First-principles data

crystal & symmetry & case & theory & calculated band gap E$_{g}$ [eV] \\
\hline
monoclinic GaBr$_{2}$ (gallium(II) bromide) & #12 & - & r2SCAN+D3(BJ) & 2.84 \\
LiAuH2 & R-3m & -1.5% uniaxial strain along [0001] & B1WC & 1.10 \\